Computed values

At the r2SCAN meta-GGA level, V_Zr^× in ordered Hf0.5Zr0.5Fe2 [F-43m] (24-atom host supercell) shows an average outward breathing displacement of the defect's nearest neighbours of -0.051 Å and a displacement d_max of the most displaced host atom of 0.264 Å.
At the r²SCAN+D3(BJ) level, Te_Hf^× (3-fold site) in Hf3S4Te2 [P-3m1] (36-atom host supercell) shows an average outward breathing displacement of the defect's nearest neighbours of 0.073 Å and a displacement d_max of the most displaced host atom of 0.180 Å.
At the DFT (PBEsol) level, Ru_La^× (site 3 of 3) in La5Ru2Sn [Fmmm] (32-atom host supercell) shows an average outward breathing displacement of the defect's nearest neighbours of -0.123 Å and a displacement d_max of the most displaced host atom of 0.798 Å.
At the HSE06 hybrid DFT level, V_Ta^× in Ca2LaTaN4 [Pmn2_1] (32-atom host supercell) shows an average outward breathing displacement of the defect's nearest neighbours of 0.523 Å and a displacement d_max of the most displaced host atom of 1.137 Å.
According to r2SCAN meta-GGA, Zr_Mg^× in MgZr3Ti2 [P4/mmm] (24-atom host supercell) has an average outward breathing displacement of the defect's nearest neighbours of -0.041 Å and a displacement d_max of the most displaced host atom of 0.061 Å.
At the r2SCAN meta-GGA level, Cd_Hg^× (site 1 of 2) in CdHg2Zn3Se6 [Pmm2] (24-atom host supercell) shows an average outward breathing displacement of the defect's nearest neighbours of -0.020 Å and a displacement d_max of the most displaced host atom of 0.023 Å.
According to r2SCAN meta-GGA, V_Ti^× (site 1 of 3) in Ti5MoCo4 [P4/mmm] (40-atom host supercell) has an average outward breathing displacement of the defect's nearest neighbours of 0.003 Å and a displacement d_max of the most displaced host atom of 0.262 Å.
According to r2SCAN meta-GGA, V_Pb^× (site 3 of 5) in ordered PbSe0.375Te0.625 [P2/m] (32-atom host supercell) has an average outward breathing displacement of the defect's nearest neighbours of 0.042 Å and a displacement d_max of the most displaced host atom of 0.160 Å.
At the r2SCAN meta-GGA level, a neutral S vacancy (site 2 of 2) in Pb5S4Te [Immm] (30-atom cell) shows an average outward breathing displacement of the defect's nearest neighbours of -0.049 Å and a displacement d_max of the most displaced host atom of 0.130 Å.
According to r2SCAN meta-GGA, W_Nb^× (site 2 of 3) in Nb5W3 [P4/mmm] (32-atom host supercell) has an average outward breathing displacement of the defect's nearest neighbours of -0.014 Å and a displacement d_max of the most displaced host atom of 0.026 Å.
According to DFT (PBEsol), a neutral Yb vacancy in YbMn2Ge2 [I4/mmm] (25-atom cell) has an average outward breathing displacement of the defect's nearest neighbours of -0.009 Å and a displacement d_max of the most displaced host atom of 0.062 Å.
According to r2SCAN meta-GGA, Si_Ge^× (site 2 of 5) in Ge5Si4C [Imm2] (50-atom host supercell) has an average outward breathing displacement of the defect's nearest neighbours of -0.040 Å and a displacement d_max of the most displaced host atom of 0.040 Å.
According to r2SCAN meta-GGA, V_Ba^× (next to 7 Zn) in Ba4AgZn3 [Pmm2] (32-atom host supercell) has an average outward breathing displacement of the defect's nearest neighbours of 0.097 Å and a displacement d_max of the most displaced host atom of 0.275 Å.
At the r2SCAN meta-GGA level, V_Ca^× in CaAuAl [Pnma] (24-atom host supercell) shows an average outward breathing displacement of the defect's nearest neighbours of -0.033 Å and a displacement d_max of the most displaced host atom of 0.192 Å.
According to r2SCAN meta-GGA, V_Zn^× in CdHgZn2Se4 [Pmm2] (32-atom host supercell) has an average outward breathing displacement of the defect's nearest neighbours of -0.102 Å and a displacement d_max of the most displaced host atom of 0.159 Å.
At the r2SCAN meta-GGA level, V_Ba^× in BaAlSiF [P4/nmm] (32-atom host supercell) shows an average outward breathing displacement of the defect's nearest neighbours of 0.270 Å and a displacement d_max of the most displaced host atom of 0.270 Å.